First-principles data

Within r2SCAN with spin-orbit coupling, cadmium selenogallate (CdGa$_2$Se$_4$) (R3) is found to have an overall uniaxial spin fraction at the valence band maximum in r²SCAN of 50 %, a r2SCAN spin splitting at the conduction band minimum of 0.000 meV, a linear-in-k spin-splitting parameter of the conduction band edge from r²SCAN of 0.05 eV Å, a relative weight of the Rashba component in the r2SCAN conduction-band-edge spin texture of 0.00 % and a valley splitting at the valence band maximum (r2SCAN) of 0.000 meV.